Computed values

At the DFT-r2SCAN level, HfCuAg (P4/nmm, tetragonal) shows a site moments (Hf) of 0.15 μB.
At the DFT-r2SCAN level, Rb2Mg5Tl3 (I4/mmm, tetragonal) shows an electrons per atom (filled shells, Rb 4p) of 6.0, a band centre from the Fermi level (filled shells, Rb 4p) of -12.72 eV, an electrons per atom (filled shells, Tl 6s) of 1.8, a band centre from the Fermi level (filled shells, Tl 6s) of -6.69 eV, an electrons per atom (filled shells, Tl 6p) of 3.3 and a band centre from the Fermi level (filled shells, Tl 6p) of -1.70 eV.
According to DFT-r2SCAN, ordered TiFeNiGa0.5Al0.5 (P-4m2, tetragonal) has an electrons per atom (filled shells, Ti 3d) of 2.9, a band centre from the Fermi level (filled shells, Ti 3d) of -2.26 eV, an electrons per atom (filled shells, Fe 3d) of 7.0, a band centre from the Fermi level (filled shells, Fe 3d) of -1.67 eV, an electrons per atom (filled shells, Ni 3d) of 8.8 and a band centre from the Fermi level (filled shells, Ni 3d) of -2.55 eV.
According to r2SCAN+rVV10, silicon monotelluride (Cm, monoclinic) has an electrons per atom (filled shells, Si 3p) of 2.6, an electrons per atom (filled shells, Te 5s) of 1.8, a band centre from the valence band top (filled shells, Te 5s) of -11.21 eV, an electrons per atom (filled shells, Te 5p) of 4.2 and a band centre from the valence band top (filled shells, Te 5p) of -2.86 eV.